Simulation summary

Task: estimate the LAK result for IrNiCu3Al5 (Cm) (remark: doubtful: it includes the strain energy of another functional's geometry).
Answer: E_f -0.42 eV atom⁻¹